Task: estimate the r2SCAN+rVV10 result for the (100) surface of K3VO4 in I-42m (11.1 Å film).
Answer: E_vac − E_CBM 1.0 eV

Q: What does HISS give for the (101) surface plane of tetragonal intermetallic WNi4 in I4/m (6.0 Å film)?
A: The calculated E_gap is 0.0 eV.

Q: What does GGA-PBEsol give for the (10-10) surface of Ba2Ca7 in P-31m (11.9 Å film)?
A: The calculated E_gap is 0.0 eV.

Task: estimate the GGA-PBEsol result for the (110) surface of In5Sn6 in C2/m (5.4 Å film).
Answer: density of states N(E) averaged over approximately E_F ± 0.2 eV 0.510 states/eV per atom

Q: What does SCAN+rVV10 give for the point defect Nb_In⁰ in cubic intermetallic NbV4In in F-43m (24-atom cell, from the pure elements) (remark: doubtful: it includes the strain energy of another functional's geometry)?
A: The formation enthalpy is -0.3 eV.

Q: What does r²SCAN give for π-Mg3FeAl9Si5?
A: The density of states N(E) averaged over approximately E_F ± 0.4 eV is 0.209 states/eV per atom.

Q: What does LDA give for orthorhombic Co4ZrNbGe4 (cobalt zirconium niobium germanide) in Cmmm (remark: doubtful: it includes the strain energy of another functional's geometry)?
A: The formation energy from the elements is -0.4 eV atom⁻¹.

Q: What does GGA-PBEsol give for orthorhombic intermetallic Co4Ni5Pt in Amm2 (remark: doubtful: it relaxed to a cell whose proportions differ from the given one's by over 8%)?
A: The compression modulus is 238 GPa.

Q: What does MACE-MPA-0 (machine-learned potential) give for Sb substituting for Os in OsCl4 in Cmmm (1 in 6) (remark: doubtful: it includes the strain energy of another functional's geometry)?
A: The ΔE_sub is -1.5 eV.

Task: estimate the GGA-PBEsol result for the (010) surface plane of orthorhombic Ti3B4 (titanium boride) in Immm (8.1 Å film).
Answer: WF 4.3 eV

Q: What does GGA-PBEsol give for hexagonal intermetallic YbPdPb in P-62m (remark: doubtful: the average over energy may be far from the value at the Fermi level itself, and can even change the other way)?
A: The density of states N(E) averaged over approximately E_F ± 0.4 eV is 4.289 states/eV per atom.

Q: What does MACE-MPA-0 (machine-learned potential) give for orthorhombic Sr4SiGeO8 in F222?
A: The formation energy from the elements is -2.9 eV atom⁻¹.

Q: What does GGA-PBEsol give for the point defect Ge_C⁰ in monoclinic SnSi4C2Ge3 in Cm (30-atom cell)?
A: The density of states N(E) averaged over approximately E_F ± 0.4 eV is 0.164 states/eV per atom.

Q: What does PET-OMAD-S (machine-learned potential) give for monoclinic Cd2TaN3 (cadmium tantalum nitride) in C2/m?
A: The formation energy from the elements is -0.2 eV atom⁻¹.

Q: What does r²SCAN give for the point defect V_In⁰ (4-fold site) in tetragonal intermetallic Sr2Ag4In3Al in P-4m2 (30-atom cell, from the pure elements)?
A: The formation enthalpy is 1.2 eV.

Q: What does PET-OMat-S (machine-learned potential) give for hexagonal intermetallic Ce6CoSn2 in P-62m?
A: The volume per atom is 27 Å3/atom.